Simulation summary

Rb2Hg2TeO6 in C2/m
functional: DFT-r2SCAN
5p orbital population per Te atom (occupied states): 1.3
tellurium 5p band centre (filled states only, valence band top at zero): -5.26 eV
2p orbital population per O atom (occupied states): 5.1
oxygen 2p band centre (filled states only, valence band top at zero): -2.64 eV

Ba₃O₆As in Cmc2₁, no. 36
functional: DFT-r2SCAN
2p orbital population per O atom (occupied states): 5.1
oxygen 2p band centre (filled states only, valence band top at zero): -2.02 eV

η-Fe₃W₃C
functional: DFT-r2SCAN
5d orbital population per W atom (occupied states): 5.0
barycentre of the filled part of the W 5d band referenced to the Fermi energy: -3.27 eV
3d orbital population per Fe atom (occupied states): 6.7
barycentre of the filled part of the Fe 3d band referenced to the Fermi energy: -2.87 eV
2p orbital population per C atom (occupied states): 3.3
barycentre of the filled part of the C 2p band referenced to the Fermi energy: -5.71 eV

molybdenum rhenium carbide (Mo₃Re₂C) in P4₁32, no. 213
functional: DFT-r2SCAN
4d orbital population per Mo atom (occupied states): 5.1
barycentre of the filled part of the Mo 4d band referenced to the Fermi energy: -3.14 eV
5d orbital population per Re atom (occupied states): 5.8
barycentre of the filled part of the Re 5d band referenced to the Fermi energy: -3.15 eV
2p orbital population per C atom (occupied states): 3.2
barycentre of the filled part of the C 2p band referenced to the Fermi energy: -4.73 eV

Ba2CaMnFe2F14 in C2/c
functional: r²SCAN+U
5p orbital population per Ba atom (occupied states): 6.0
barium 5p band centre (filled states only, valence band top at zero): -11.36 eV
3d orbital population per Mn atom (occupied states): 5.1
manganese 3d band centre (filled states only, valence band top at zero): -1.90 eV
3d orbital population per Fe atom (occupied states): 5.5
iron 3d band centre (filled states only, valence band top at zero): -7.17 eV

SrIn2GeSi in P3m1
functional: DFT-r2SCAN
5s orbital population per In atom (occupied states): 1.0
barycentre of the filled part of the In 5s band referenced to the Fermi energy: -6.34 eV
5p orbital population per In atom (occupied states): 1.9
barycentre of the filled part of the In 5p band referenced to the Fermi energy: -4.21 eV
4s orbital population per Ge atom (occupied states): 1.4
barycentre of the filled part of the Ge 4s band referenced to the Fermi energy: -8.40 eV

LaCoAl₅ intermetallic in P4/mmm, no. 123
functional: DFT-r2SCAN
3p orbital population per Al atom (occupied states): 2.0
barycentre of the filled part of the Al 3p band referenced to the Fermi energy: -3.10 eV

BaCaMg₂Au₄ intermetallic in R-3m, no. 166
functional: DFT-r2SCAN
5p orbital population per Ba atom (occupied states): 6.0
barycentre of the filled part of the Ba 5p band referenced to the Fermi energy: -14.01 eV
5d orbital population per Au atom (occupied states): 9.8
barycentre of the filled part of the Au 5d band referenced to the Fermi energy: -4.82 eV

Pd₂Cu₂Zn₇ intermetallic in Imm2, no. 44
functional: DFT-r2SCAN
4d orbital population per Pd atom (occupied states): 9.6
barycentre of the filled part of the Pd 4d band referenced to the Fermi energy: -3.47 eV
3d orbital population per Cu atom (occupied states): 9.8
barycentre of the filled part of the Cu 3d band referenced to the Fermi energy: -3.31 eV
3d orbital population per Zn atom (occupied states): 10
barycentre of the filled part of the Zn 3d band referenced to the Fermi energy: -7.61 eV

barium ruthenium oxide (Ba₂RuO₅) in P4/mmm, no. 123
functional: DFT-r2SCAN
5p orbital population per Ba atom (occupied states): 5.9
barycentre of the filled part of the Ba 5p band referenced to the Fermi energy: -11.38 eV
4d orbital population per Ru atom (occupied states): 5.4
barycentre of the filled part of the Ru 4d band referenced to the Fermi energy: -4.93 eV
2p orbital population per O atom (occupied states): 5.0
barycentre of the filled part of the O 2p band referenced to the Fermi energy: -2.57 eV

C₆H₂NF₅ in Cc, no. 9
functional: r²SCAN+rVV10
2p orbital population per F atom (occupied states): 5.2
fluorine 2p band centre (filled states only, valence band top at zero): -6.86 eV

Bi4Te3Se3 in Cm
functional: r²SCAN+rVV10
6s orbital population per Bi atom (occupied states): 2.0
bismuth 6s band centre (filled states only, valence band top at zero): -10.69 eV
6p orbital population per Bi atom (occupied states): 2.5
5s orbital population per Te atom (occupied states): 1.9
tellurium 5s band centre (filled states only, valence band top at zero): -10.73 eV
5p orbital population per Te atom (occupied states): 4.3

InSn₅ intermetallic in P-1, no. 2
functional: DFT-r2SCAN
5p orbital population per Sn atom (occupied states): 2.4
barycentre of the filled part of the Sn 5p band referenced to the Fermi energy: -3.14 eV

C₆H₁₈FeHgN₄S₅Sb₂ in P-1, no. 2
functional: r²SCAN+rVV10
2p orbital population per C atom (occupied states): 2.8
carbon 2p band centre (filled states only, valence band top at zero): -7.11 eV
3p orbital population per S atom (occupied states): 4.8
sulfur 3p band centre (filled states only, valence band top at zero): -3.04 eV

BaAuSn3 in I4mm
functional: DFT-r2SCAN
5p orbital population per Sn atom (occupied states): 2.9
barycentre of the filled part of the Sn 5p band referenced to the Fermi energy: -3.12 eV

Ca₂Zn₁₅In₂ intermetallic in R-3m, no. 166
functional: DFT-r2SCAN
3d orbital population per Zn atom (occupied states): 10
barycentre of the filled part of the Zn 3d band referenced to the Fermi energy: -7.79 eV
5s orbital population per In atom (occupied states): 1.5
barycentre of the filled part of the In 5s band referenced to the Fermi energy: -6.19 eV
5p orbital population per In atom (occupied states): 3.4
barycentre of the filled part of the In 5p band referenced to the Fermi energy: -3.72 eV

RhPtAl in Pnma
functional: DFT-r2SCAN
4d orbital population per Rh atom (occupied states): 8.4
barycentre of the filled part of the Rh 4d band referenced to the Fermi energy: -2.55 eV
5d orbital population per Pt atom (occupied states): 9.0
barycentre of the filled part of the Pt 5d band referenced to the Fermi energy: -3.86 eV
3p orbital population per Al atom (occupied states): 2.1
barycentre of the filled part of the Al 3p band referenced to the Fermi energy: -4.40 eV

K2Zr(AsO4)2 in P-3
functional: DFT-r2SCAN
3p orbital population per K atom (occupied states): 6.0
potassium 3p band centre (filled states only, valence band top at zero): -11.02 eV
4d orbital population per Zr atom (occupied states): 1.7
zirconium 4d band centre (filled states only, valence band top at zero): -3.12 eV
4s orbital population per As atom (occupied states): 0.5
arsenic 4s band centre (filled states only, valence band top at zero): -7.74 eV

SrPdPtIn intermetallic in R3m, no. 160
functional: DFT-r2SCAN
5p orbital population per In atom (occupied states): 2.3
barycentre of the filled part of the In 5p band referenced to the Fermi energy: -2.89 eV

NdMn2Ge2 in I4/mmm
functional: DFT-r2SCAN
4p orbital population per Ge atom (occupied states): 3.3
barycentre of the filled part of the Ge 4p band referenced to the Fermi energy: -3.11 eV

C3H6CdO6 in C2/c
functional: r²SCAN+rVV10
4d orbital population per Cd atom (occupied states): 10
cadmium 4d band centre (filled states only, valence band top at zero): -5.73 eV
1s orbital population per H atom (occupied states): 0.4
hydrogen 1s band centre (filled states only, valence band top at zero): -5.86 eV
2p orbital population per C atom (occupied states): 2.1
carbon 2p band centre (filled states only, valence band top at zero): -5.11 eV

LaNi₂Al₁₀ intermetallic in Cmcm, no. 63
functional: DFT-r2SCAN
3p orbital population per Al atom (occupied states): 2.1
barycentre of the filled part of the Al 3p band referenced to the Fermi energy: -4.37 eV

C₁₃H₁₃NO₄ in P-1, no. 2
functional: r²SCAN+rVV10
2p orbital population per C atom (occupied states): 2.7
carbon 2p band centre (filled states only, valence band top at zero): -5.48 eV
1s orbital population per H atom (occupied states): 0.6
hydrogen 1s band centre (filled states only, valence band top at zero): -6.56 eV
2p orbital population per O atom (occupied states): 4.7
oxygen 2p band centre (filled states only, valence band top at zero): -4.24 eV

ZrNi9Sb2 in P4/mmm
functional: DFT-r2SCAN
5p orbital population per Sb atom (occupied states): 3.6
barycentre of the filled part of the Sb 5p band referenced to the Fermi energy: -5.49 eV